{"compound": "Cu4 La1 Sr1", "space_group": "Pmmm, No. 47", "method": "r2SCAN", "reflectance (λ = 450 nm) [%]": 49, "reflectance (λ = 550 nm) [%]": 46, "reflectance (λ = 633 nm) [%]": 64, "reflectance (λ = 650 nm) [%]": 66}
{"compound": "Ca2Rh3PtSi4", "space_group": "P-4m2", "method": "r2SCAN", "reflectance (λ = 450 nm) [%]": 44, "reflectance (λ = 550 nm) [%]": 56, "reflectance (λ = 633 nm) [%]": 66, "reflectance (λ = 650 nm) [%]": 67}
{"compound": "Au2 La1", "space_group": "I41/amd, No. 141", "method": "r2SCAN", "reflectance (λ = 450 nm) [%]": 45, "reflectance (λ = 550 nm) [%]": 51, "reflectance (λ = 633 nm) [%]": 52, "reflectance (λ = 650 nm) [%]": 51}
{"compound": "Mg5 Si2 Sn2", "space_group": "Cmce, No. 64", "method": "r2SCAN", "reflectance (λ = 450 nm) [%]": 65, "reflectance (λ = 550 nm) [%]": 62, "reflectance (λ = 633 nm) [%]": 62, "reflectance (λ = 650 nm) [%]": 63}
{"compound": "Al2 Cu1 N1 Ti3", "space_group": "Fd-3m, No. 227", "method": "r2SCAN", "reflectance (λ = 450 nm) [%]": 45, "reflectance (λ = 550 nm) [%]": 53, "reflectance (λ = 633 nm) [%]": 52, "reflectance (λ = 650 nm) [%]": 53}
{"compound": "Pd8In2Ge", "space_group": "Immm", "method": "r2SCAN", "reflectance (λ = 450 nm) [%]": 54, "reflectance (λ = 550 nm) [%]": 60, "reflectance (λ = 633 nm) [%]": 63, "reflectance (λ = 650 nm) [%]": 64}
{"compound": "Ga2 In1 Y6", "space_group": "Immm, No. 71", "method": "r2SCAN", "reflectance (λ = 450 nm) [%]": 45, "reflectance (λ = 550 nm) [%]": 49, "reflectance (λ = 633 nm) [%]": 54, "reflectance (λ = 650 nm) [%]": 54}
{"compound": "GdAuIn", "space_group": "P-62m", "method": "r2SCAN", "reflectance (λ = 450 nm) [%]": 46, "reflectance (λ = 550 nm) [%]": 52, "reflectance (λ = 633 nm) [%]": 57, "reflectance (λ = 650 nm) [%]": 56}